Simulation summary

formula, symmetry, system, theory, remark, result, lab value
cubic Cs6TeSF2, "Fm-3m, No. 225", -, PBE, doubtful: the cell and its end members may not have kept one structure, "E_mix (ref. Cs3TeF and Cs3SF, both Pm-3m) 4.977 meV atom⁻¹", -
YCI, -, "neutral vacant C site (Vac_C) in a sheet, 24-atom cell", PBEsol, -, electronic density of states near the Fermi level (within about 0.4 eV) 0.239 states/eV per atom, -
orthorhombic LiAuS, "Fddd, No. 70", -, PBE, -, calculated widest band gap in the vicinity of the Fermi level 1.577 eV; calculated occupied-unoccupied gap 1.577 eV, -
Ag4GeCS6, Cm, "(010) surface, 11.8 Å film", r2SCAN, doubtful: it includes the strain energy of another functional's geometry, surface energy γ 0.09 J/m², -
rhombohedral InGaS3, "R3c, No. 161", -, PBEsol, -, a-axis length 6.362 Å; c-axis lattice parameter 17.03 Å; ρ_calc 4.685 g/cm³; mean nearest-neighbour distance 2.433 Å; avg. distance from In to its 6 NNs 2.605 Å, -
rhombohedral Ga3Ge2 (10-11), "R-3m, No. 166", 10.5 Å film, rev-vdW-DF2, doubtful: it includes the strain energy of another functional's geometry, surface energy γ 0.52 J/m², -
orthorhombic Al3As2Sb, "Imm2, No. 44", "neutral As antisite on the Al site (As_Al) (next to 2 As and 2 Sb), 30-atom cell", HSE06@PBE, -, calculated occupied-unoccupied gap 0.638 eV, -
rhodium(III) sulfide, -, "(0001) slab, about 8 Å thick", rSCAN, -, ionization energy 5.33 eV, -
LiNbO3-type zinc metagermanate (11-20), -, 5.1 Å film, PBE+D3, -, electron affinity χ 5.41 eV, -
trigonal SnGeSSe3, "P3m1, No. 156", under -1.6% of biaxial strain in the (0001) plane, PBE, -, calculated occupied-unoccupied gap 0.051 eV, -
wurtzite magnesium oxide, "P63mc, No. 186", "Ga dopant on a Mg site (Ga_Mg), 1 in 18", LDA, -, calculated widest band gap in the vicinity of the Fermi level 2.856 eV; calculated occupied-unoccupied gap 0.000 eV, "undoped MgO (rock-salt, Fm-3m): band gap = 7.8 eV (approximate)"
orthorhombic PtNiGeSi (100), "Pmn21, No. 31", 7.1 Å film, SevenNet-l3i5 (machine-learned potential), -, surface energy γ 1.25 J/m², -
zinc-blende tantalum carbide, -, -, MS2, -, electronic density of states near the Fermi level (within about 0.4 eV) 0.355 states/eV per atom, -
zinc-blende cadmium oxide (110), -, 3.6 Å film, HSE06, -, calculated Eg (direct) 2.227 eV, "CdO (Fm-3m): smallest direct gap = 2.29 eV (polycrystal, optical, degenerate n-type, annealed at 1000 C, Burstein-shifted, photocurrent spectroscopy)"
alpha-quartz germanium dioxide (0001), "P3221, No. 154", 7.6 Å film, HSE06@PBE, -, ionization energy 9.61 eV, -
orthorhombic LiZrNbCu, "Pmm2, No. 25", -, LDA, doubtful: it includes the strain energy of another functional's geometry, formation energy 0.23 eV/atom, -